Calculated properties

compound  symmetry  case  theory  result
CuMn(CO3)2  P-1  -  r2SCAN+U  ρ_calc 4.02 g/cm^3; energy above the convex hull of competing phases 4 meV atom⁻¹
PrEuTiO4  Pc  -  r2SCAN+U  ρ_calc 6.92 g/cm^3
Rb5Zr4F21  P21  (100) surface  r2SCAN+rVV10  surface energy per unit area 0.31 J m⁻²
SnOs2B  Pmmn  -  r²SCAN  ρ_calc 14.83 g/cm^3; energy above the convex hull of competing phases 225 meV atom⁻¹; cohesive energy per atom 6.33 eV per atom; density of states at the Fermi level 0.55 per eV per atom